Simulation summary

With r2SCAN+rVV10, we obtain for the reaction Mo(CO)6 → Mo(CO)5* + CO* at a full inhibitor layer of pivalic acid (bound by tBuCOOH → C5H9O* + O* + ½ H2; 2.6 per nm²) on bare Mo(110) (1.54 nm² cell) a reacting Mo-C distance at the transition state (shorter of two) of 2.39 Å and a reacting Mo-C distance at the transition state (longer of two) of 3.23 Å.
With binary-encounter-Bethe (BEB) theory on Hartree-Fock orbitals with an ωB97M-V threshold, we obtain for gaseous WOF4(OMe2) (name: (dimethyl ether)tetrafluorooxotungsten) (remark: not checked against measurements; Hartree-Fock's electronic state may differ from DFT's) a total electron-impact ionization cross section at 12 eV of 0.0335 Å², a total electron-impact ionization cross section at 15 eV of 0.250 Å², a total electron-impact ionization cross section at 20 eV of 1.87 Å², a total electron-impact ionization cross section at 30 eV of 6.53 Å², a total electron-impact ionization cross section at 50 eV of 11.6 Å² and a total electron-impact ionization cross section at 70 eV of 13.6 Å².
With hybrid DFT (HSE06), we obtain for the tungsten interstitial (W_i) in baddeleyite-type HfO2 (charge -3, spin 1/2, about C1 symmetry, nucleus: O with 4 Hf at 2.18 to 2.29 Å and 1 W at 2.23 Å, 2.23 Å from the atom with the most spin) (remark: this charge is never the stable one) a principal ¹⁷O hyperfine value (smallest in size) of -37.6 MHz, a principal ¹⁷O hyperfine value (middle in size) of -38.3 MHz, a principal ¹⁷O hyperfine value (largest in size) of -48.6 MHz and a core-polarization part of the isotropic ¹⁷O hyperfine coupling of 2.22 MHz.
With r2SCAN+rVV10, we obtain for the reaction Ta-N + H2O → Ta-OH + H-N of one molecule with one Ta-N bond in non-crystalline Ta3N5 (single site chosen for a low-energy TS and product: bond length 1.93 Å, Ta under attack bound to 6 N, departing N bound to 2 Ta with a bond angle of 145°) (remark: not checked against measurements; a learned potential made the glass; other bonds change too; the search is unsure in glasses with a metal) an energy of the molecule beside the bond before it reacts (relative to the free gas and the empty glass) of -0.49 eV.
With r2SCAN + SOC, we obtain for GaAu2Mg [No. 194] (r²SCAN geometry) a ballistic conductance per area (across the (0001) plane) of 0.344 ×10¹⁵ S/m², a ballistic conductance per area (across the (10-10) plane) of 0.585 ×10¹⁵ S/m², a ballistic conductance per area (across the (11-20) plane) of 0.562 ×10¹⁵ S/m² and a ballistic conductance per area (across the (10-11) plane) of 0.558 ×10¹⁵ S/m².
With optB88-vdW//r2SCAN+rVV10, we obtain for the reaction O-H* + Mo(NMe2)4 → O-Mo(NMe2)3* + HNMe2 (Mo(NMe2)4 = tetrakis(dimethylamido)molybdenum) at a full inhibitor layer of (dimethylamino)trimethylsilane (bound by SiMe3(NMe2) + H* → SiC3H9* + C2H7N; 2.8 per nm²), less one molecule per cell, on amorphous SiO2 with 4.1 OH per nm² (1.45 nm² cell) (remark: not checked against measurements; one patch of a glass that a learned potential made; the slab has a lower form) a reaction energy (from the separated reactants to the separated products) of -0.41 eV.
With PBEsol ΔSCF on HSE06 geometries, we obtain for an O atom (bonded to 1 Si at 1.71 Å and 2 Hf at 2.07 to 2.16 Å; 3.0 Å from the defect's centre; 0.2 Å into the monoclinic HfO2 from the interface) at interstitial H (charge +1; 2.2 Å into the amorphous SiO2 from the interface) in a stack of m-HfO2(001) on a-SiO2 (remark: atoms' shifts narrowly missed their lab check; one small model of the interface; includes a wider rearrangement of the stack) a core-level O 1s binding-energy shift (relative to the mean line inside the monoclinic HfO2 without the defect) of 1.15 eV, an initial-state part of the O 1s shift (relative to the mean line inside the monoclinic HfO2 without the defect) of 0.64 eV and a final-state (screening) part of the O 1s shift (relative to the mean line inside the monoclinic HfO2 without the defect) of 0.51 eV.
With DFT (r2SCAN), we obtain for the bcc Mo(110) / 4 atomic planes of hcp Ti(0001) / hcp Ru(0001) junction (stack listed bottom to top, 11:10:12 surface unit cells, maximum strain 3.6%, twist between close-packed rows of successive crystals 0° then 28°) (remark: this method missed its lab check; an idealized interface) a work of adhesion (between the lower Mo and the Ti) of 4.72 J/m² and a work of adhesion (between the Ti and the upper Ru) of 5.09 J/m².
With optB88-vdW//r2SCAN+rVV10, we obtain for the reaction [C2H5O]* + Hf(NMe2)4 → NMe2* + [C2H5O]Hf(NMe2)3 (Hf(NMe2)4 = tetrakis(dimethylamido)hafnium) at a full inhibitor layer of ethanol (bound by EtOH + OH* → C2H5O* + H2O; 4.1 per nm²), less one molecule per cell, on amorphous TiO2 with 4.1 OH/nm² (in-plane cell area 1.46 nm²) (remark: not checked against measurements; in the adsorbed product the ligand only bridges to the surface; one patch of a glass that a learned potential made) a reaction energy (from the separated reactants to the adsorbed products) of -1.72 eV.
With DFT (r2SCAN), we obtain for wurtzite AlN with Ca on 8.33% of the cation sites and Ti on 8.33% of the cation sites ((0001) film at 0% biaxial strain, one quasi-random Al40Ca4Ti4N48 cell) (remark: not checked against measurements) a static permittivity perpendicular to c (at fixed strain) of 9.03 and a static permittivity along c (at fixed strain) of 11.37.
With optB88-vdW//rev-vdW-DF2, we obtain for the reaction CH3NH* → CH3N* + H* on N-terminated ε-TaN(10-11) (remark: the same calculation in rev-vdW-DF2 missed its lab check) an activation barrier from the adsorbed reactant of 0.87 eV.
With PBE0-D3(BJ)//ωB97X-D3(BJ), we obtain for the unimolecular decomposition of ZrF2Cl2(g) to ZrF2Cl(g) and Cl(g) (remark: not checked against measurements) a bond dissociation energy at 0 K of 4.97 eV.